crystal	case	functional	remark	out-of-plane IR intensity per cell [km/mol]
α-cristobalite SiO₂(101) with a single-silanol density of 4.9 nm⁻²	band of the symmetric Si-C stretch of CH3 bonded to Si (one mode per cell) at the reacting site after the step O-H* + SiMe3(NEt2) → O-SiMe2(NEt2)* + CH4, in-plane cell area of 1.6 nm²	rev-vdW-DF2	not checked against measurements; the product may have lower forms; less sure, as it couples to atoms that were held	0.6